When a slab model of the monoclinic HfO2 (001) surface (P21/c, free-standing, 6 cation layers) (2×1 in-plane supercell, bare slab, 1 Ca replacing Hf plus 1 O vacancy in a 53 Å² cell, dopants in the film's middle layers) is calculated with r²SCAN+rVV10 (remark: not checked against measurements), the average effective coordination number of Ca is 5.8, the mean distance from Ca to its bonded neighbours is 2.275 Å, the average Bader charge on the calcium atoms is 1.57 e, the closest Ca-to-O-vacancy distance is 2.01 Å and the mean bond-vector change far from the dopant atoms is 0.04 Å.